Calculated properties

WC gives PdRuLa₂ (Fm-3m) a D(E) averaged from about 0.4 eV below to about 0.4 eV above EF of 0.604 states/eV per atom.

DFT (PBEsol) gives hcp Y a D(E) averaged from about 0.4 eV below to about 0.4 eV above EF of 1.641 states/eV per atom.

r²SCAN+SOC gives cadmium incorporated on the gold sublattice (site 3 of 3) in Au₅Pd₂Mg (Pbam) (site fraction 1/20) a D(E) averaged from about 0.4 eV below to about 0.4 eV above EF of 0.260 states/eV per atom.

DFT (PBEsol) gives MoNbN (P3m1) a D(E) averaged from about 0.4 eV below to about 0.4 eV above EF of 0.611 states/eV per atom.

hybrid DFT (HSE06) gives Y3Pd2 (R-3) a D(E) averaged from about 0.4 eV below to about 0.4 eV above EF of 0.809 states/eV per atom.

hybrid DFT (HSE06) gives gold incorporated on the silver sublattice in AgPd₂W (P4/mmm) (dopant: Au, 12.5%) a D(E) averaged from about 0.4 eV below to about 0.4 eV above EF of 0.415 states/eV per atom.

SG4 gives Ga₃Zr₇Hf₃Sb₃ (P-62m) a D(E) averaged from about 0.4 eV below to about 0.4 eV above EF of 0.619 states/eV per atom.

DFT (PBEsol) predicts that nickel incorporated on the rhodium sublattice in CoRhW₂ (I4/mmm) (site fraction 1/8) has a D(E) averaged from about 0.4 eV below to about 0.4 eV above EF of 0.638 states/eV per atom.